First-principles data

harmonic transition-state theory on rev-vdW-DF2 predicts that the reaction Ni(Cp)* → Ni(cyclo[CCHCHCHCH])* + H* on Ni-terminated δ-Ni2Si(100) (axes b < a < c) (remark: this method missed its lab check on barriers) has a log₁₀ of the forward rate constant kf (s⁻¹) at 200 °C of 6.1, a log₁₀ of the forward rate constant kf (s⁻¹) at 300 °C of 7.2, a log₁₀ of the forward rate constant kf (s⁻¹) at 400 °C of 8.1 and a log10(k_rev/s⁻¹) at 300 °C, per site at unit coverages of 11.1.

r2SCAN + Boltzmann transport predicts that GaCu₂Sr (R3̄m) (remark: this method missed its lab check) has an a-axis phonon-limited resistivity at 373 K of 12.5 micro-ohm cm, an electrical resistivity due to phonon scattering at 373 K, current along c of 120 micro-ohm cm and an average electrical resistivity over crystal directions at 373 K, phonon scattering only of 17.8 micro-ohm cm.

RPBE//rev-vdW-DF2 gives *SiCl(CH₃)₃ → *Si(CH₃)₃ + *Cl over Co(0001) (remark: not checked against measurements) a ΔEr (each adsorbed species calculated separately) of -0.26 eV.

r2SCAN on r2SCAN+rVV10 geometries predicts that the adsorbed product of the step O-H* + (O)2ZrCl2* → (O)3ZrCl* + HCl (earlier: ZrCl4 binds at O-H and loses Cl as HCl, then the grafted group loses Cl as HCl to another O-H) on a-SiO₂ (4.1 OH/nm²) (adsorbed at an areal density of 0.69/nm²) (remark: one small patch, and a learned potential made the glass; the surface is metastable, as it has a lower form; the product may have lower forms) has a ΔVL on adsorption with respect to the adsorbate-free substrate of 0.08 eV.

transition-state theory on r2SCAN+rVV10 (no better than guessing on published processes) predicts that the initial uptake of AlCl3 after the inhibitor aniline (100 Pa; a layer with a one-molecule gap in each cell wherever it stays) on clean W(110) surface versus an a-SiO₂ surface with 4.1 OH groups per nm² (at 10 Pa precursor) (remark: this method missed its lab check on sticking probabilities; first steps on ideal surfaces, not a film's selectivity; one patch of a glass that a learned potential made; the reference surface relaxed to a lower form; the slab has a lower form; this approach missed its lab check on selectivity; uptake on SiO2 may be too high; uptake on W(110) may be too high) has a base-10 logarithm of the uptake rate on W(110) relative to SiO₂ at 150 °C of 0.0, a base-10 logarithm of the uptake rate on W(110) relative to SiO₂ at 250 °C of 0.0 and a base-10 logarithm of the uptake rate on W(110) relative to SiO₂ at 350 °C of 0.0.

HSE06 (relaxed in HSE06) predicts that a substitutional H on an O site in amorphous indium gallium oxide (In/Ga = 2/1) (mean over sites, EF = Ec, versus ½O₂ and ½H₂) (remark: a learned potential made the glass; not checked against measurements; some of its traps are shallow in r2SCAN, and may ionise in a larger cell) has a formation energy in charge state -1 of 5.03 eV.

LAK on r2SCAN geometries gives a Zn atom (bonded to 5 O at 2.00 to 2.30 Å) in non-crystalline In-Zn oxide of metal composition In:Zn = 1:2 (defect-free, melt-quenched sample 2) (remark: such values missed their lab check; a learned potential made the glass) a ⁶⁷Zn quadrupolar coupling constant C_Q of 17.2 MHz.

harmonic transition-state theory on rev-vdW-DF2 gives the reaction Ru(dmbd)* + O* → Ru(CH3C(CH)C(CH2)CH3)* + OH* on Ru(10-11) (dmbd: 2,3-dimethylbutadiene) (remark: this method missed its lab check on barriers) a log10 of the forward rate constant in s⁻¹ at 200 °C, per site at unit coverages of -1.9, a log10 of the forward rate constant in s⁻¹ at 300 °C, per site at unit coverages of 0.8, a log10 of the forward rate constant in s⁻¹ at 400 °C, per site at unit coverages of 2.7 and a log10(k_rev/s⁻¹) at 300 °C, per site at unit coverages of 2.2.

rev-vdW-DF2 gives the transition state for N diffusion into Si-terminated IrSi(011) (axes b < a < c, 1.3 N atoms/nm², between its most stable site up to 2.15 Å deep and that 2.15 to 4.3 Å deep) (remark: a whole plane shifted sideways, so it may depend on the slab's size) a ν⊥(N) (lower of two modes perpendicular to the path, fixed host) of 489 cm^-1 and a higher of the two N vibrational frequencies perpendicular to the path (host atoms fixed) of 873 cm^-1.

ωB97X-D3(BJ) predicts that the transition state of the gas-phase abstraction Rh(Me-amd)(CO)2 + H → Rh(CH3NC(CH2)NCH3)(CO)2 + H2 (doublet path; Me-amd: N,N'-dimethylacetamidinate) has a bond-breaking C···H distance of 1.34 Å, a Mayer bond order for the C-H bond being cleaved of 0.49, a hydrogen–hydrogen separation in the developing bond of 0.95 Å and a Mayer bond index of the incipient H–H bond of 0.51.

DD-PBE0 on HSE06 geometries predicts that a Ti interstitial in 4H-SiC (P6₃mc) (4H polytype, charge +1, spin 3/2, about C3v symmetry, nucleus: C with 4 Si at 1.79 to 1.89 Å, 4.0 Å from the atom with the most spin, mean of 3 alike) has an isotropic ¹³C hyperfine coupling constant of 3.80 MHz, an anisotropic ¹³C HFC A_aniso (A∥ = A_iso + 2A_aniso) of 0.56 MHz and a Voronoi atomic spin population ρ of 0.013 electrons.

r2SCAN + spin-orbit coupling predicts that ScRhGe (P-62m) (r2SCAN structure) has an a-axis ρ₀λ figure of merit in the constant-mean-free-path approximation of 89.7 ×10⁻¹⁶ Ω m², a product of bulk resistivity and electron mean free path for current along c, with constant mean free path of 6.95 ×10⁻¹⁶ Ω m² and a ρ×λ figure of merit (constant mean free path, from the isotropic average of the conductivity tensor) of 18.1 ×10⁻¹⁶ Ω m².

rev-vdW-DF2 gives Mo(N(CH3)2)3(NH) adsorbed on Mo/N-terminated β-Mo2N(001) a shortest bond from adsorbate Mo to surface Mo of 2.88 Å, a shortest N–Mo bond length between adsorbate and surface of 2.00 Å, a maximum Mo-N bond length within the adsorbate of 2.23 Å, a maximum C-N bond length within the adsorbate of 1.47 Å and a Mo-C bond length of the adsorbed species of 2.69 Å.

harmonic transition-state theory on RPBE//rev-vdW-DF2 gives the loss of one H atom from adsorbed CH₃ to the Al/Ir-terminated IrAl(110) surface, leaving CH₂* and H* a log₁₀ of the forward rate constant kf (s⁻¹) at 200 °C of 7.0, a log₁₀ of the forward rate constant kf (s⁻¹) at 300 °C of 7.8, a log₁₀ of the forward rate constant kf (s⁻¹) at 400 °C of 8.5 and a log10(k_rev/s⁻¹) at 300 °C, per site at unit coverages of 8.3.

PBE0-D3(BJ)/SMD//B3LYP-D4 predicts that the wet-etch step in which HF and H₃O⁺ in water jointly break the In-O bond of the In₂O₃ cluster model InF₂(H₂O)-OIn(OH)₂(H₂O) (microsolvated by 3 additional H2O, c(preassociated etchant) = 1 mol/L, entering ligand first adds to the metal center) (remark: this method missed its lab check; in ωB97M-V/SMD it lies below a neighboring minimum, so is no barrier from that side; includes the metal's uptake of water; the metal may hold too few waters; forms with a further bridge, which can be much lower, were left out) has a Gibbs free energy of TS2 (In–O bond cleavage) relative to the separated reactants at 25 °C of -79.1 kJ/mol.

RPBE//r2SCAN+rVV10 predicts that the etch reaction HfF4(s) + 2 CH3COOH(g) → HfF2(CH3COO)2(g) + 2 HF(g) of periodic bulk crystal of HfF₄ (C2/c) (remark: only r2SCAN+rVV10 has a lab check's verdict) has a total reaction energy per atom removed of 1.08 eV.